Simulation summary

a-In–Ga–Zn–O with cation ratio In:Ga:Zn = 1:3:2, O atom (bonded to 2 Ga and 1 Zn at 1.84 to 2.00 Å), defect-free, melt-quenched sample 3 / r²SCAN (remark: such values missed their lab check; a learned potential made the glass) / ¹⁷O quadrupole coupling constant (C_Q) 4.54 MHz / electric-field-gradient (EFG) asymmetry η 0.79
clean W(110) surface, MoOCl4 adsorbed on a full inhibitor layer of aniline (bound by aniline → C6H6N* + ½ H2; 2.0 per nm²), less one molecule per cell,, 1.48 nm² supercell / transition-state theory on rev-vdW-DF2//r²SCAN+rVV10 (remark: not checked against measurements; with estimated vibrations) / Arrhenius activation energy of molecular desorption at 400 °C 6.05 eV / log10(k_des/s⁻¹) for molecular desorption at 250 °C -40.4 / log10(k_des/s⁻¹) for molecular desorption at 400 °C -27.3 / log10(k_des/s⁻¹) for molecular desorption at 550 °C -19.1